CrF⁻ + O dissociation channel of electron attachment to an isolated CrOF molecule by B2GP-PLYP-D3(BJ)//ωB97X-D3(BJ) (remark: not checked against measurements; spin-contaminated) -> thermodynamic threshold (T = 0 K) 3.99 eV
clean Ru(0001), reaction Hf(MeCp)2Me(OMe) → Hf(MeCp)2(OMe)* + Me* (Hf(MeCp)2Me(OMe) = methoxo(methyl)bis(methylcyclopentadienyl)hafnium) at a full inhibitor layer of butylphosphonic acid (bound by BuPO3H2 → PC4H10O3* + ½ H2; 5.7 per nm²), less one molecule per cell,, 1.57 nm² cell, gas at 10 Pa by transition-state theory on optB88-vdW//r2SCAN+rVV10 (remark: not checked against measurements; a surface atom is drawn up, over an unknown barrier; from a constrained structure, not a true saddle; its electronic state is in doubt; the reference layer relaxed to a lower form; with estimated vibrations) -> log10(k/s⁻¹) from the adsorbed state at 250 °C -61.4
dissociation of adsorbed CH3CCHC(CH3)O into adsorbed CH3CCH and CH3CO on the Si-terminated CoSi2(111) surface by rev-vdW-DF2 (remark: this method missed its lab check) -> activation energy (Ea) relative to the adsorbed reactant state 0.52 eV
AlH3(N(CH3)3) on Mo(110) by rev-vdW-DF2 (remark: some starts fell apart, so it may be short-lived) -> shortest interfacial Al–Mo bond, adsorbate Al to surface Mo 2.59 Å, shortest interfacial H–Mo bond, adsorbate H to surface Mo 1.85 Å, Al–N bond length in the adsorbate 2.01 Å, C–N bond length in the adsorbate 1.49 Å, r_max(Al–H), adsorbate-internal bonds 1.80 Å
first intermediate in the aqueous oxidation of the Si-P bond of SiH2(OH)-PH2 (a cluster model of phosphorus-doped silicon) by H2O2, 3 further explicit waters, etchant at 1 mol/L, multistep oxidation; at this point: adduct by ωB97M-V/SMD//B3LYP-D4 -> Wiberg bond index (WBI) for the Si-P bond to the departing group 0.86, intrinsic atomic orbital (IAO) charge on the Si center 1.03 e, IAO charge on the leaving P -0.22 e
gaseous ZnEt2(py), name: diethyl(pyridine)zinc by ωB97M-V without VV10//ωB97X-D3(BJ) -> μ_tot 5.12 D
amorphous multicomponent oxide with In, Ga and Zn cations in a mole ratio of 5:1:3, defect-free by HSE06 on r2SCAN geometries (remark: such values missed their lab check; a learned potential made the glass) -> mean absolute ¹⁷O quadrupolar coupling constant C_Q averaged over 4 quenched samples 3.13 MHz, average magnitude of the ¹⁷O quadrupole coupling constant C_Q, lowest of 4 melt-quenched structures 2.93 MHz, average absolute oxygen-17 quadrupole coupling constant C_Q (largest of 4 quenched samples) 3.26 MHz, scatter (1σ) of the mean size of the quadrupole coupling C_Q of ¹⁷O (over 4 quenched samples) 0.16 MHz, mean size of the quadrupole coupling C_Q of ⁶⁷Zn (mean over 4 quenched samples) 21.5 MHz, mean size of the quadrupole coupling C_Q of ⁶⁷Zn (lowest of 4 quenched samples) 19.9 MHz
gas-phase reaction Al(iPr)3 → AlH(iPr)2 + propene by transition-state theory on CCSD(T)//PBE0-D3(BJ) (remark: not checked against measurements) -> log10 of the HPL rate constant k∞ in s⁻¹ at 200 °C -1.1, log10 of the HPL rate constant k∞ in s⁻¹ at 300 °C 1.3, log10 of the HPL rate constant k∞ in s⁻¹ at 400 °C 3.0
Ta(NH)F3* on the N-terminated ε-TaN(10-11) surface by RPBE//rev-vdW-DF2 (remark: the same calculation in rev-vdW-DF2 missed its lab check) -> ΔE_form (ref. Ta(s), HF(g), NH3(g), H2(g)) -6.20 eV
dissociative electron ionisation of isolated Ga(AsH3) (products: Ga⁺, AsH3, 2 e⁻) by PBE0-D3(BJ)//ωB97X-D3(BJ) (remark: not checked against measurements) -> thermodynamic threshold (T = 0 K) 6.29 eV
zinc-blende GaAs (F-43m), Na on Ga's site, charge -2, no free-carrier scattering, 1e20 defects/cm³, 300 K, relaxation-time approximation by PBEsol (partly with r2SCAN force constants) + T-matrix and Boltzmann transport (remark: the same calculation in r2SCAN missed its lab check on dopants that give free carriers; the defect's scattering is probably a little low; rough, as an atom is too loosely held to be harmonic) -> frequency below which phonons carry 50% of the heat 2.0 THz, phonon MFP at 50% thermal conductivity accumulation 74 nm
initially bare amorphous InGaZnO4 surface after substitution of 2 Cl for each of 7.7 O atoms per nm², 1.16 nm² cell by r2SCAN+rVV10 (remark: a rebuilt layer, which a real surface needn't reach; one patch of a glass that a learned potential made) -> mean Bader charge before the modification, lifted surface Ga bonded to 4 Cl of the added atoms 1.89 e, mean Bader charge of lifted surface Ga bonded to 4 Cl from the added atoms, after modification 1.65 e
amorphous multicomponent oxide with In, Ga and Zn cations in a mole ratio of 4:2:3, H atom (of a hydroxyl; nearest O at 0.970 and 2.30 Å; its O has Zn at 2.02 Å (which has 4 O), In at 2.29 Å (6 O), Zn at 2.32 Å (5 O)) at interstitial H (charge +1; as a hydroxyl; nearest metals Zn at 2.3 Å, Zn at 2.6 Å, Zn at 2.7 Å, In at 2.8 Å and In at 2.8 Å) by r2SCAN (remark: such values missed their lab check, which had only other elements; a learned potential made the glass) -> ²H quadrupole coupling constant C_Q 0.291 MHz, electric-field-gradient (EFG) asymmetry η 0.08
Ir(111), with a quarter layer of O in fcc hollows (2×2), surface Ir atom (bonded to 9 Ir, and to O of the adsorbate; 1.2 Å below the adsorbate-free surface's top heavy atom; one of 2 alike) beside intact adsorbed hexafluoroacetylacetone (enol), coverage 0.98 per nm² by PBEsol ΔSCF on r2SCAN+rVV10 geometries (remark: its lab check passed, but had no case like this; a bond of the surface opens) -> EB(Ir 4f7/2) (EF = 0, calibrated to one experimental line) 60.53 eV, ΔEB(Ir 4f7/2) relative to the substrate line -0.28 eV
La3In4Ge (I4/mcm), r2SCAN structure by r2SCAN -> ρ₀λ product along a (constant mean free path approximation) 30.5 ×10⁻¹⁶ Ω m², ρλ along the c axis at constant λ 28.7 ×10⁻¹⁶ Ω m², resistivity scaling figure of merit ρλ (constant-λ approximation, from orientation-averaged σ) 29.9 ×10⁻¹⁶ Ω m²
F-covered Cu(110) at a coverage of 2.8 F atoms/nm², starting from the clean surface, reaction 1/2 F2(g) → F(surface), 0.72 nm² cell by RPBE//r2SCAN+rVV10 (remark: r2SCAN+rVV10 missed its lab check) -> average reaction energy from zero to this coverage -2.87 eV, incremental reaction energy, averaged from 1.4 per nm² up to this coverage -2.87 eV